DFT results

We ran r2SCAN meta-GGA on Cs4Zn3CrO8 in P-4 and found that its density is 4.98 g/cm³, its energy above competing phases is 118 meV/atom and its cohesive energy is 3.78 eV/atom.
We ran r2SCAN+U on Cu2NiO5W in P-1, no. 2 and found that its density is 7.07 g/cm³ and its energy above competing phases is 73 meV/atom.
When MgSb2SiTe6 in Pm (no spin) is calculated with r2SCAN+rVV10, the density is 5.48 g/cm³, the cohesive energy is 2.96 eV/atom and the states at Fermi level is 0.057 per eV per atom.
We ran r2SCAN+rVV10 on K3SbTe4 in I-43m, no. 217 and found that its density is 4.14 g/cm³, its energy above competing phases is 20 meV/atom and its cohesive energy is 2.76 eV/atom.
When CoAl3O6 in Pc is calculated with r2SCAN meta-GGA, the density is 4.61 g/cm³, the energy above competing phases is 13 meV/atom and the cohesive energy is 6.05 eV/atom.
We ran r2SCAN meta-GGA on HfSiY2 in P4/nmm, no. 129 and found that its density is 6.22 g/cm³, its energy above competing phases is 84 meV/atom, its cohesive energy is 5.29 eV/atom and its states at Fermi level is 0.78 per eV per atom.
We ran r2SCAN meta-GGA on Ga2ZrO5 in P21/c and found that its density is 6.16 g/cm³, its energy above competing phases is 39 meV/atom and its cohesive energy is 5.87 eV/atom.
We ran r2SCAN+rVV10 on Bi2SnO4 in P1 and found that its density is 8.30 g/cm³, its energy above competing phases is 76 meV/atom and its cohesive energy is 4.28 eV/atom.